First-principles data

We ran r2SCAN on rhombohedral In₄NPSb₂ (R3m) and found that its mean density of states in a window of roughly ±0.2 eV centred on EF is 0.164 states/eV per atom.
When orthorhombic SnPt₃S₄ (Pmmm) is calculated with PET-OMAD-S (machine-learned potential), the frequency of the lowest Γ-point optical mode (negative values denote imaginary frequencies) is -48.34 cm^-1.
When tetragonal MnHgTe₂ (P4̄m2) is calculated with MACE-MPA-0 (machine-learned potential) (remark: not the ground state), the volume is 34.8 Å3/atom.
When orthorhombic W₂MoO₉ (Cmmm) (-2.25% [010] uniaxial strain, lateral dimensions fixed) is calculated with PET-OMAD-S (machine-learned potential), the strain energy per atom is 8.851 meV per atom and the stress along the uniaxial loading direction (positive for tension) is -8.469 GPa.
When CrN (P63/mmc) (on the lattice of MoN) is calculated with PBEsol, the magnetic moment is 0.11 μB per atom.
When trigonal CsAu₃Se₂ (P3̄m1) (-2.25% isotropic strain within the (101̄0) plane) is calculated with RPBE, the calculated smallest valence-to-conduction band gap at the same k-point is 2.675 eV.
We ran GLLB-SC on cubic Na₂VNbO₆ (Fm3̄m) (remark: doubtful) and found that its CBM effective mass is 0.60 m0.
We ran PBE+D3(BJ) on monoclinic BiSbI (Cm) and found that its ΔHf is -0.25 eV/atom.
When AgPdSn (I4/mmm) is calculated with PET-OMat-S (machine-learned potential), the G_VRH is 27.84 GPa, the E_Hill is 75.82 GPa, the second-order elastic constant C11 is 119.8 GPa, the second-order elastic constant C12 is 85.56 GPa, the second-order elastic constant C13 is 73.00 GPa and the second-order elastic constant C33 is 120.6 GPa.
When tetragonal Pb₂SSe (P4/mmm) (+2.4% (110) biaxial strain, out-of-plane dimension fixed) is calculated with PBEsol+SOC, the strain energy per atom is 13.81 meV per atom and the mean in-plane stress (negative in compression) is 3.233 GPa.
We ran SevenNet-l3i5 (machine-learned potential) on In2Ga2P3Sb (Cm) and found that its θD from elastic constants is 285.7 K.
We ran optB88-vdW on Ag and found that its average band velocity magnitude at EF is 14.13 10⁵ m/s, its G_VRH is 26.22 GPa, its E_Hill is 71.74 GPa, its second-order elastic constant C11 is 109.0 GPa, its second-order elastic constant C12 is 81.46 GPa and its second-order elastic constant C44 is 40.29 GPa. As measured, it has a shear modulus of 28.6 GPa, a Young's modulus of 75.8 GPa (298 K), a C11 of 124 GPa (fcc, 298 K), a C12 of 93.4 GPa (A1, single crystal, 298 K, adiabatic) and a C44 of 46.1 GPa (A1, single crystal, 298 K, adiabatic).
We ran PBEsol on orthorhombic Pt₁₀HgPbSi₂ (Pmmm) (-1% isotropic strain within the (100) plane) and found that its length of lattice vector a is 4.007 Å, its cell length b is 7.089 Å, its lattice constant c is 7.831 Å, its theoretical density is 18.03 g cm⁻³, its mean NN distance is 2.538 Å and its minimum first-shell coordination distance d_min of Pt is 2.416 Å.
We ran PBEsol on rhombohedral Zn₅Se₂Te₃ (R3m) and found that its ΔHf is -0.48 eV/atom.
When rhombohedral ScIn₂AlO₆ (R3) is calculated with MACE-MPA-0 (machine-learned potential), the G_VRH is 78.35 GPa, the E_Hill is 203.3 GPa, the second-order elastic constant C11 is 300.3 GPa, the second-order elastic constant C12 is 136.0 GPa, the second-order elastic constant C13 is 100.6 GPa and the second-order elastic constant C33 is 247.1 GPa.
We ran PBEsol on IrCo5 (Cmmm) (-3% uniaxial strain along [100], other dimensions held) and found that its mean density of states in a window of roughly ±0.2 eV centred on EF is 1.470 states/eV per atom, its DOS spin polarization near EF is -18.45 %, its maximum local spin moment is 1.437 μB and its stress along the uniaxial loading direction (positive for tension) is -10.69 GPa.